First-principles data

With SOGGA, we obtain for Ce₄Cu₄O₄TeS₃ (I4mm) a largest spin moment on one atom of 0.868 μB.